Experiment gives FePt (CuAuI type, P4/mmm) an ordered moment of 2.8 μB (for Fe, 300 K, atomically ordered). AM05 gives FePt (R-3m) a near-Fermi-level density of states (DOS, window half-width ≈ 0.2 eV) of 0.758 states/eV per atom, an average v<sub>F</sub> of 4.439 10⁵ m/s, a near-E<sub>F</sub> spin polarization of -50.21 % and a largest atomic spin magnetic moment of 2.892 μ_B. r2SCAN+rVV10 gives trigonal MoVS<sub>2</sub>Se<sub>2</sub> (No. 156) a near-Fermi-level density of states (DOS, window half-width ≈ 0.2 eV) of 0.131 states/eV per atom, a near-E<sub>F</sub> spin polarization of -47.89 % and a largest atomic spin magnetic moment of 1.007 μ_B. PBEsol predicts that CdAl4 (R-3m) (+2% uniaxial strain along [11-20], other dimensions held) has a near-Fermi-level density of states (DOS, window half-width ≈ 0.2 eV) of 0.431 states/eV per atom, an E<sub>strain</sub> of 1.964 meV atom⁻¹ and an axial stress under uniaxial loading (tensile positive) of 1.763 GPa. PBEsol gives TaW4Ti3 (Cmmm) a near-Fermi-level density of states (DOS, window half-width ≈ 0.2 eV) of 1.144 states/eV per atom. PBE gives monoclinic TaNbC (No. 10) ((001) biaxial strain, ε = +1%) a near-Fermi-level density of states (DOS, window half-width ≈ 0.2 eV) of 0.296 states/eV per atom. PBEsol gives monoclinic SrZrNi<sub>4</sub>P<sub>4</sub> (No. 12) (under 3 GPa) a near-Fermi-level density of states (DOS, window half-width ≈ 0.2 eV) of 0.321 states/eV per atom. PBE gives monoclinic BaSrCd<sub>4</sub>Sb<sub>4</sub> (No. 10) (in the BaCaCd<sub>4</sub>Sb<sub>4</sub> lattice) a near-Fermi-level density of states (DOS, window half-width ≈ 0.2 eV) of 0.031 states/eV per atom. PBE gives SnCd2Se3 (I4/mmm) a near-Fermi-level density of states (DOS, window half-width ≈ 0.2 eV) of 0.192 states/eV per atom. PBE gives orthorhombic NbTi<sub>3</sub>Si<sub>2</sub>Ge<sub>2</sub> (No. 47) (uniaxial strain ε = +0.75% along [010]) (remark: doubtful: the k-mesh, or the interpolation on it, may be too coarse) a near-Fermi-level density of states (DOS, window half-width ≈ 0.2 eV) of 0.602 states/eV per atom. PBEsol gives tetragonal ordered CoSi<sub>0.5</sub>Ge<sub>0.5</sub> (No. 123) (uniaxial strain ε = -1% along [110]) a near-Fermi-level density of states (DOS, window half-width ≈ 0.2 eV) of 0.770 states/eV per atom, an average v<sub>F</sub> of 3.063 10⁵ m/s, a near-E<sub>F</sub> spin polarization of -45.56 % and a largest atomic spin magnetic moment of 0.573 μ_B. PBE gives monoclinic ordered Ba<sub>0.25</sub>Sr<sub>0.75</sub>Pb (No. 8) ((001) biaxial strain, ε = -1%) a near-Fermi-level density of states (DOS, window half-width ≈ 0.2 eV) of 0.458 states/eV per atom, an E<sub>strain</sub> of 1.658 meV atom⁻¹ and an average of the two in-plane principal stresses (tension taken as positive) of -0.654 GPa. rSCAN gives hexagonal Ga<sub>2</sub>SbCl (No. 187) a near-Fermi-level density of states (DOS, window half-width ≈ 0.2 eV) of 0.210 states/eV per atom.